Calculated properties

O-site N near the a-HfO2/a-InGa3Zn2O8 interface, d = 0.1 Å from interface 1 into a-InGa3Zn2O8, first shell 2 Hf / 1 In
functional: r2SCAN
remark: one site in one model; one charge is only metastable; the glass itself may hold the carrier; includes a wider rearrangement of the stack; not converged with the cell's size; the same calculation in HSE06 missed its lab check
ε(+3/+2) − E_VBM, a-InGa3Zn2O8: 2.02 eV
ε(+2/-1) − E_VBM, a-InGa3Zn2O8: 2.05 eV

V_O–N complex near the a-Al2O3/a-InGa3Zn2O8 interface, depth in a-Al2O3 = 0.4 Å, relative to interface 2
functional: HSE06
remark: one site in one model; the defect moves or rebonds away from this site; includes a wider rearrangement of the stack; an unsure charge correction; this method missed its lab check
ε(+5/+4) − E_VBM, a-InGa3Zn2O8: 1.67 eV